Calculations on Gd2O2Te(103) surface (I4/mmm, #139) with DFT-r2SCAN yield a surface energy γ of 0.8 J/m².